Computed values

Calculations on tetragonal Mo₁₀B₄AsP (I422) (-1% uniaxial deformation along [100]) with DFT (r2SCAN) yield a density of states within about 0.4 eV of the Fermi level of 0.626 states/eV per atom, an energy relative to the unstrained cell of 1.299 meV/atom and a uniaxial stress, positive in tension of -3.354 GPa. With MEAM (force field), we obtain for orthorhombic Al₆Co₅ (Immm) (-0.8% uniaxial deformation along [100]) a volume of 12.5 Å³/atom.